1. bare Ir(111), C atom (in CO; bonded to O, and to Ir of the surface; one of 2 alike) of reacted Mo(CO)6 (split into C4MoO4 (on Ir) and 2 × CO (on Ir)), coverage 0.98 per nm²: PBEsol ΔSCF on r²SCAN+rVV10 geometries (remark: its lab check passed, but had no case like this; other products may be lower) core-level C 1s binding energy (from the Fermi level, calibrated to one measured line) 286.13 eV
2. amorphous SiO2 surface at a coverage of 4.1 Si-CH3 groups per nm², surface C atom (bonded to 3 H, and to C of the adsorbate; 1.6 Å above the adsorbate-free surface's top heavy atom) beside reacted EtCOOH (turned into C4H9O2 (with CH3 from the slab, on Si)), surface coverage 0.69 nm⁻²: HSE06 ΔSCF on r²SCAN+rVV10 geometries (remark: its lab check passed, but had no case like this; one small patch, and a learned potential made the glass; other products may be lower) core-level C 1s binding energy (from the vacuum level of the adsorbate-free surface, calibrated to one measured line) 289.94 eV
3. pristine Ru(0001), C atom (in C8H20N2Si; bonded to N and 3 C; C-N 1.48 Å, C-C 1.53 Å) of reacted SiH2(NHtBu)2 (split into C8H21N2Si (on Ru) and H (on Ru)), surface coverage 0.63 nm⁻²: RPBE ΔSCF on r²SCAN+rVV10 geometries (remark: its lab check passed, but had no case like this; other products may be lower; a charge-transfer final state, so the main line may lie higher) core-level C 1s binding energy (from the Fermi level, calibrated to one measured line) 286.03 eV
4. pristine Mo(110), C atom (bonded to O and 2 C, and to Mo of the surface) of intact adsorbed acetylacetone (enol), surface coverage 0.89 nm⁻²: RPBE ΔSCF on r²SCAN+rVV10 geometries (remark: its lab check passed, but had no case like this) core-level C 1s binding energy (from the Fermi level, calibrated to one measured line) 285.89 eV